Relaxed structures from a DFT study of these cases:
- butanethiol adsorbed on bare cubic TaN(100), distorted
- the reaction BuSH → SBu* + H* (by S-H scission, on the surface's metal atoms; BuSH = butanethiol) on bare cubic TaN(100), distorted
- the reaction BuSH → SBu* + H* (by S-H scission, with the H going to the surface's N; BuSH = butanethiol) on bare cubic TaN(100), distorted
- the reaction BuSH → SH* + C4H9* (BuSH = butanethiol) on bare cubic TaN(100), distorted

They can include metastable forms and reference structures, such as a clean host or a free molecule. Learned potentials proposed many of the starting structures, and made any amorphous part.

A slab (C4H10N48STa48), relaxed in r2SCAN+rVV10 with the first 32 atoms held:
111
Lattice="12.4087 0 0 0 12.4087 0 0 0 25" pbc="T T F"
N 0 0 6
N 3.102 0 6
N 6.204 0 6
N 9.306 0 6
Ta 1.551 1.551 6
Ta 4.653 1.551 6
Ta 7.755 1.551 6
Ta 10.858 1.551 6
N 0 3.102 6
N 3.102 3.102 6
N 6.204 3.102 6
N 9.306 3.102 6
Ta 1.551 4.653 6
Ta 4.653 4.653 6
Ta 7.755 4.653 6
Ta 10.858 4.653 6
N 0 6.204 6
N 3.102 6.204 6
N 6.204 6.204 6
N 9.306 6.204 6
Ta 1.551 7.755 6
Ta 4.653 7.755 6
Ta 7.755 7.755 6
Ta 10.858 7.755 6
N 0 9.306 6
N 3.102 9.306 6
N 6.204 9.306 6
N 9.306 9.306 6
Ta 1.551 10.858 6
Ta 4.653 10.858 6
Ta 7.755 10.858 6
Ta 10.858 10.858 6
N 4.589 1.36 8.1
N 10.828 1.395 8.146
N 1.611 1.747 8.101
N 7.778 1.714 8.135
Ta 9.445 3.137 8.119
N 1.595 4.481 8.109
N 7.727 4.473 8.09
N 10.881 4.83 8.14
N 4.66 4.854 8.099
Ta 9.171 6.167 8.141
N 4.649 7.548 8.107
N 10.841 7.588 8.142
N 1.609 7.937 8.105
N 7.792 7.919 8.132
Ta 3.318 9.286 8.149
Ta 9.465 9.322 8.113
N 1.601 10.67 8.106
N 4.599 11.033 8.106
N 10.863 11.039 8.143
Ta 9.158 12.389 8.114
Ta 0.143 0.011 8.193
Ta 2.881 0.003 8.159
Ta 3.315 3.123 8.157
Ta 6.056 3.092 8.217
Ta 12.33 3.104 8.23
Ta 0.156 6.214 8.19
Ta 2.909 6.204 8.156
Ta 6.069 9.3 8.207
Ta 12.33 9.309 8.227
N 7.761 10.674 8.151
Ta 6.286 12.399 8.222
Ta 6.35 6.194 8.276
Ta 7.627 1.411 10.242
Ta 4.773 1.456 10.218
Ta 1.434 1.633 10.221
Ta 10.989 1.671 10.247
Ta 11.008 4.54 10.243
Ta 1.44 4.572 10.223
Ta 4.734 4.646 10.198
Ta 7.662 7.677 10.22
Ta 1.432 7.836 10.222
Ta 4.736 7.778 10.206
Ta 10.99 7.869 10.243
Ta 10.987 10.743 10.241
Ta 1.439 10.774 10.226
Ta 4.78 10.933 10.229
Ta 7.632 10.964 10.249
N 9.324 3.099 10.343
Ta 7.687 4.752 10.286
N 3.072 6.205 10.346
N 9.301 12.404 10.346
N 3.139 3.087 10.394
N 9.344 6.232 10.355
N 3.139 9.323 10.396
N 9.321 9.31 10.354
N 3.07 12.404 10.359
N 12.38 0.001 10.541
N 6.244 3.078 10.527
N 12.396 6.207 10.543
N 6.245 9.312 10.59
N 6.113 6.229 10.674
N 0.028 3.102 10.934
N 0.024 9.31 10.927
N 6.191 12.4 10.948
H 3.879 2.116 12.709
H 9.16 4.22 12.934
H 5.119 4.347 12.887
S 7.976 4.878 12.888
H 7.007 2.686 13.052
H 5.285 1.26 13.387
C 4.371 1.802 13.64
C 6.963 3.575 13.684
C 5.538 4.067 13.867
H 3.699 1.094 14.129
C 4.633 3.022 14.516
H 5.544 4.984 14.463
H 7.424 3.359 14.65
H 3.68 3.5 14.759
H 5.072 2.709 15.47
